DFT results

With DFT-HSE06, we obtain for Co on Si's site in zinc-blende SiGe (F-43m) (an ordered alloy, charge 0, spin 1/2, about C3v symmetry, nucleus: Co with 4 Ge at 2.35 to 2.40 Å, part of the defect and with the most spin) (remark: transition-metal guests' couplings missed their lab check; may be spin-contaminated; the orbital term is left out, and may be large) a principal ⁵⁹Co hyperfine value (smallest in size) of 2.05 MHz, a principal ⁵⁹Co hyperfine value (middle in size) of -174 MHz, a principal ⁵⁹Co hyperfine value (largest in size) of -174 MHz and a core-polarization part of the isotropic ⁵⁹Co hyperfine coupling of -518 MHz.